First-principles data

According to DFT-r2SCAN, La2Cu3InAl4 (P-4m2) has a mean Bader charge (La) of 1.42 e, a mean Bader charge (Cu) of -1.66 e, a mean Bader charge (In) of -1.03 e and a mean Bader charge (Al) of 0.79 e.

At the DFT-r2SCAN level, ytterbium(II) chloride (YbCl2) (Pbca, orthorhombic) shows a mean Bader charge (Yb) of 1.62 e and a mean Bader charge (Cl) of -0.81 e.

According to DFT-r2SCAN, Sc3Hf3MnSb2 (P-62m, hexagonal) has a mean Bader charge (Sc) of 1.43 e, a mean Bader charge (Hf) of 0.65 e, a mean Bader charge (Mn) of -2.35 e and a mean Bader charge (Sb) of -1.95 e.

According to DFT-r2SCAN, Nb2MnPt3 (Cmmm, orthorhombic) has a mean Bader charge (Nb) of 1.21 e, a mean Bader charge (Mn) of 0.71 e and a mean Bader charge (Pt) of -1.04 e.

At the r²SCAN+U level, AgMo2O2(PO4)(P2O7) (P21/c, monoclinic) shows a mean Bader charge (Ag) of 0.80 e, a mean Bader charge (Mo) of 2.71 e, a mean Bader charge (P) of 3.90 e and a mean Bader charge (O) of -1.38 e.

At the r²SCAN+rVV10 level, Rb4YAc3S8 (R-3m, rhombohedral) shows a mean Bader charge (Rb) of 0.80 e, a mean Bader charge (Y) of 2.06 e, a mean Bader charge (Ac) of 2.06 e and a mean Bader charge (S) of -1.43 e.

At the DFT-r2SCAN level, CsNpF8 (P4/nmm, tetragonal) shows a mean Bader charge (Cs) of 0.98 e, a mean Bader charge (Np) of 3.30 e and a mean Bader charge (F) of -0.54 e.

According to DFT-r2SCAN, Ca5Zn4Ge (P4/mmm, tetragonal) has a mean Bader charge (Ca) of 1.30 e, a mean Bader charge (Zn) of -1.24 e and a mean Bader charge (Ge) of -1.53 e.

According to r²SCAN+U, Li4AgCu3F12 (Im-3, cubic) has a mean Bader charge (Li) of 0.92 e, a mean Bader charge (Ag) of 1.04 e, a mean Bader charge (Cu) of 1.43 e and a mean Bader charge (F) of -0.75 e.

At the DFT-r2SCAN level, LaRhPt2Ga4 (R-3m) shows a mean Bader charge (La) of 1.53 e, a mean Bader charge (Rh) of -0.55 e, a mean Bader charge (Pt) of -1.24 e and a mean Bader charge (Ga) of 0.38 e.

According to r²SCAN+rVV10, C8H12BGaIN4S2 (C2/m, monoclinic) has a mean Bader charge (I) of -0.51 e.

At the DFT-r2SCAN level, Sc3Mg3Pd2Pt (P-62m, hexagonal) shows a mean Bader charge (Sc) of 1.55 e, a mean Bader charge (Mg) of 1.46 e, a mean Bader charge (Pd) of -2.73 e and a mean Bader charge (Pt) of -3.59 e.